First-principles data

* Zn4S3Te (R3m), (11-20) surface, 5.9 Å film: r2SCAN electron affinity 3.45 eV
* (110) NaO2Cl surface (No. 15), thickness t = 12.9 Å: PBEsol electron affinity 2.39 eV
* (10-11) EuCd2Sb2 surface (No. 164), thickness t = 10.7 Å: HSE06 (remark: doubtful) electron affinity 3.31 eV
* (001) orthorhombic perovskite yttrium scandate surface, thickness t = 5.4 Å: HSE06 electron affinity 2.02 eV
* germanium phosphide, As_P center in a sheet, 1 of 18 replaced: LDA electron affinity 4.70 eV
* VNICl3, isolated sheet: r2SCAN electron affinity 5.51 eV
* K2MnHgCl6 (P-1), (110) surface, 3.6 Å film: PBEsol (remark: not the ground state) electron affinity 3.64 eV
* (110) MgLa2O4 surface (No. 64), thickness t = 5.0 Å: v2-sregTM electron affinity 1.42 eV
* (11-20) Be2Zn3Se5 surface (No. 160), thickness t = 3.8 Å: PBEsol electron affinity 3.11 eV
* Ca2MnI6, Co_Mn center in a sheet, 1 of 4 replaced: PBEsol electron affinity 5.47 eV
* (11-20) silver chloride surface (No. 160), thickness t = 8.4 Å: r2SCAN electron affinity 4.62 eV; vs lab value: AgCl (Fm-3m): electron affinity = 3 eV
* MgS2C2O6F6 (No. 148), isolated sheet, 2 ML: vdW-DF2 electron affinity 1.09 eV
* MgHgTe2 (P3m1), (11-20) surface, 9.2 Å film: SCAN electron affinity 4.05 eV
* (010) lithium zirconate surface (No. 65), thickness t = 9.5 Å: r2SCAN electron affinity 2.04 eV
* InAl3Sb4 (R3m), (11-20) surface, 4.4 Å film: N12 electron affinity 3.34 eV
* (001) aluminum oxide surface (No. 14), thickness t = 7.5 Å: HSE06 electron affinity 3.56 eV; vs lab value: Al2O3 (amorphous): electron affinity = 3 eV
* strontium nitride fluoride, (001)-oriented film, around 13 angstroms thick, outermost fluorine swapped out for chlorine: HISS+SOC electron affinity 1.31 eV
* (100) perovskite strontium hafnium sulfide surface, thickness t = 7.0 Å: r2SCAN electron affinity 3.83 eV
* (110) BiTeS surface (No. 12), thickness t = 4.1 Å: r2SCAN electron affinity 4.10 eV
* (010) Sn3GeSi2 surface (No. 8), 4.2 Å layer with hydrogen surface passivation: r2SCAN electron affinity 3.02 eV
* Sb3AsS6 (No. 11), isolated sheet, 1 ML: LDA electron affinity 4.65 eV
* RhClI2 (C2/m), sheet, 2 layers: r²SCAN+D3(BJ) electron affinity 4.64 eV
* (010) Mg2Cd3S2Se3 surface (No. 8), thickness t = 6.3 Å: HSE06 electron affinity 3.48 eV
* Bi2SSe2 (No. 160), isolated sheet, 1 ML: LDA (remark: doubtful) electron affinity 5.56 eV
* (010) RbCdGeAs2 surface (No. 2), thickness t = 15.6 Å: PBEsol electron affinity 2.92 eV
* (11-20) RbAlPH surface (No. 186), thickness t = 4.0 Å: HSE03 electron affinity 1.17 eV
* Li2CN2 (I4/mmm), (100) surface, 7.3 Å film: LAK electron affinity 1.32 eV
* (001) MgBi2O6 surface (No. 136), thickness t = 19.6 Å: LAK electron affinity 6.31 eV
* (001) sodium hexafluoroscandate surface (No. 14), thickness t = 16.2 Å: r²SCAN-L electron affinity 0.73 eV
* (100) Pb5S3Se2 surface (No. 12), thickness t = 12.2 Å: r²SCAN+SOC electron affinity 4.16 eV
* InSn2Sb (I-42d), (110) surface, 4.6 Å film: mBEEF electron affinity 4.38 eV
* V2MnBr6 (No. 12), isolated sheet, 1 ML: LDA (remark: not the ground state) electron affinity 4.63 eV